DFT results

r²SCAN+rVV10 run on a free-standing (001) film of 6 cation layers cut from tetragonal (P42/nmc) HfO2, indexed on a 3.6 × 3.6 × 5.2 Å cell, with 1 NH3 taken up on each face per 25 Å² cell (remark: not checked against measurements; the film left that phase as it relaxed, and what it became depends on the search) finished: excess stress per face along the cell's 5.04 Å edge (positive if tensile) = -2.40 N/m, magnitude of the shear excess stress per face along the cell's 5.04 Å edge = 4.55 N/m